face-centered cubic elemental lead
functional: r2SCAN + Boltzmann transport with electron-phonon scattering
remark: the phonons aren't converged
ρph(295 K): 17.9 μΩ-cm
phonon-limited electron mean free path at 295 K, calculated as ρλ divided by the phonon-limited resistivity: 4.58 nm

clean Si(001)-(2×1) with a top layer of Sb, reaction Si (adatom) + Sb (top layer) → Si (top layer) + Sb (adatom) (an adatom's exchange into the top layer), surface supercell of 2.36 nm²
functional: transition-state theory on rev-vdW-DF2//r2SCAN+rVV10
remark: not checked against measurements
log10[k(400 °C)/s⁻¹]: 8.0
log10[k(600 °C)/s⁻¹]: 9.0
log10[k(800 °C)/s⁻¹]: 9.7
log10[k(1000 °C)/s⁻¹]: 10.1

reaction cyclo[C(CH2CH3)CH2CH2CH2CH]* → cyclo[C(CH2CH3)CH2CH2CHCH]* + H* on Ni/Si-terminated NiSi(010) (axes b < a < c)
functional: harmonic transition-state theory on rev-vdW-DF2
remark: this method missed its lab check on barriers
log₁₀ of the forward rate constant kf (s⁻¹) at 200 °C: 1.1
log₁₀ of the forward rate constant kf (s⁻¹) at 300 °C: 3.1
log₁₀ of the forward rate constant kf (s⁻¹) at 400 °C: 4.6
lg(k_rev/s⁻¹) at 300 °C, site-normalised, unit coverages: 5.5
log10 γ at 300 °C, γ = reaction probability per gas-surface collision: 0.0

parallel bilayer of H-MoTe2 in AbA AbA stacking, +1% equibiaxial strain, bottom-up stacking notation, uppercase anions
functional: HSE06-D3(BJ) on r2SCAN+rVV10 geometries
remark: not checked against measurements; sensitive to the layer spacing, which this method didn't relax
total energy minus that of the AbA BcB stacking sequence: 187.55 meV per unit cell

wurtzite GaN with Zn on 8.33% of the cation sites and Si on 8.33% of the cation sites, stress-free, one quasi-random Ga40Zn4Si4N48 cell
functional: DFT-r2SCAN
remark: the same calculation in r2SCAN+rVV10 missed its lab check
ion-clamped dielectric constant perpendicular to c: 5.34
ε∞ (E ∥ c): 5.53

an O vacancy near the interface of amorphous SiO2 on amorphous InGaZnO4 (model 2), 5.7 Å into the amorphous SiO2 from interface 1, at a site bonded to 2 Si, Fermi level at the VBM of amorphous InGaZnO4, against O2 molecules
functional: HISS
remark: one site in one model; not checked against measurements
formation energy for a defect charge of +2: 1.25 eV
formation energy for a defect charge of +1: 4.61 eV
formation energy for a defect charge of 0: 5.45 eV

gaseous AsCl2(NEt2), name: dichloro(diethylamino)arsine
functional: ωB97X-D3(BJ)
zero-point vibrational energy: 3.907 eV

gaseous CO(OH)2, name: carbonic acid
functional: ωB97X-D3(BJ)
zero-point vibrational energy: 1.092 eV
harmonic wavenumber of the lowest-frequency vibration: 536 cm⁻¹
highest harmonic frequency: 3840 cm⁻¹

reaction Ru(CH2CHCHCH2)(PhEt)* + O* → Ru(CH2CHCHCH)(PhEt)* + OH* on Ru(10-15), PhEt: ethylbenzene
functional: rev-vdW-DF2
remark: a lower path, on which other bonds change too, may exist; a much lower path may exist; further bonds break past the saddle
dTS(C-H), breaking bond: 1.36 Å
length of the forming H-O bond in the transition state: 1.31 Å
magnitude of the imaginary frequency at the transition state in the rigid-slab approximation: 1564 cm⁻¹
total net Bader charge of the adsorbed species in the TS geometry: -1.42 e
zero-point vibrational energy correction to the forward reaction barrier: -0.22 eV

pseudomorphic Pb film on the bare TaC(100) surface
functional: RPBE
remark: the same calculation in r2SCAN+rVV10 missed its lab check on wetting; the program warned about an electronic state; a layer relaxed to another structure in this method
energy change per atom on transferring metal from its unstrained bulk to monolayer 3: 0.17 eV

gaseous AuF, name: gold monofluoride
functional: B2GP-PLYP-D3(BJ)//ωB97X-D3(BJ)
remark: not checked against measurements
vertical electron affinity: 2.11 eV
electron affinity (adiabatic): 2.20 eV
vertical detachment energy (VDE) of the anion: 2.44 eV

AlPd [P2_13], V_PdV_Al
functional: r2SCAN + transition-state theory with r2SCAN vibrations
remark: this method missed its lab check on diffusion in compounds
log10(D_defect / cm² s⁻¹) at 300 °C: -10.0

the aqueous equilibrium [CaF(H2O)7]⁺ ⇌ [CaF(OH)(H2O)5] + H2O + H⁺
functional: r2SCAN-D4/SMD//B3LYP-D4 with 12 explicit outer waters
remark: the same calculation in ωB97M-V/SMD missed its lab check; the method's mean absolute error on like measurements is 2.6 log units
pKa (25 °C): 9.3

low-density amorphous InGaZnO4 (5.24 g/cm³), O atom (bonded to 1 In, 1 Ga and 1 Zn at 1.83 to 2.13 Å), quenched sample no. 3, free of defects
functional: LAK on r2SCAN geometries
remark: such values missed their lab check; a learned potential made the glass
nuclear quadrupole coupling constant C_Q of ¹⁷O: 4.29 MHz

amorphous TiO2 with 4.1 OH/nm², reaction O-H* + Ru(PhEt)(Et-chd) → O-Ru(Et-chd)(PhEt·H)* (Ru(PhEt)(Et-chd) = (1-ethyl-1,4-cyclohexadiene)(ethylbenzene)ruthenium), supercell area of 1.46 nm²
functional: HSE06-D3(BJ)//r2SCAN+rVV10
remark: not checked against measurements; one patch of a glass that a learned potential made
adsorbed-product state energy with respect to the isolated reactants: -1.31 eV

Au2Sr3 [R-3], structure optimized with r2SCAN
functional: DFT-PBEsol
average carrier speed at the Fermi level: 3.64 ×10⁵ m/s